1. CaCdCu₄O₆ (P2₁/m): PBEsol+DMFT maximum PM-phase persistent d-shell moment 0.826 Bohr magnetons, largest unscreened (instantaneous) d-shell local moment 0.932 Bohr magnetons
2. CrTe₂ (Pnnm), +1% biaxial strain in the (001) plane, other dimensions held: OFR2 (remark: not the ground state) theoretical band gap 0.0 eV
3. Mo₂V₂C₃ (R3m): PET-OMAD-S (machine-learned potential) min. optical phonon freq. at Γ (imag. as negative) 97.46 1/cm
4. Zr6CuTe2 (P-62m): PBEsol electronic DOS in a window of about ±0.2 eV centered on the Fermi energy 0.561 states/eV per atom
5. GdAu₆Si₂ (P4/mmm): PBEsol heat of formation -0.4 eV/atom
6. ZrTi₂S₃Se₃ (Cm), on the lattice of Hf2ZrS3Se3: HSE06+D3(BJ) theoretical minimum direct band gap 1.008 eV
7. Ni₃AuIn₂ (P6/mmm): LDA+SOC electronic DOS in a window of about ±0.2 eV centered on the Fermi energy 0.778 states/eV per atom
8. Mn2GeSn (P4/mmm), on the lattice of Mn2GeAl: PBEsol magnetization M 0.4 μ_B/atom
9. Ge₇C (Pmm2), +2% biaxial strain in the (010) plane: r2SCAN average volume per atom 20 Å3/atom
10. MnCoLiAu6 (Cm): r2SCAN+rVV10 (remark: doubtful: it includes the strain energy of another functional's geometry) heat of formation -0.2 eV/atom
11. HfTiSi4C6 (Cm): r2SCAN me* 0.36 m_0
12. Pd₂AuTl (Pm3̄m): r2SCAN heat of formation -0.1 eV/atom
13. Cs₂SnClBr₅ (I4mm): PBEsol (remark: without LO-TO splitting) highest optical phonon frequency at Γ 270 1/cm
14. SrCuTeO₆ (P3̄1c): SevenNet-l3i5 (machine-learned potential) compression modulus 87 GPa
15. ordered Sn₀.₅Ge₀.₅Bi₂Te₄ (C2/m): rev-vdW-DF2 theoretical minimum direct band gap 0.397 eV
16. ordered Mg₀.₂₅Hg₀.₂₅Zn₀.₅S₀.₇₅Se₀.₂₅ (Cm): PET-OMat-S (machine-learned potential) min. optical phonon freq. at Γ (imag. as negative) 33.88 1/cm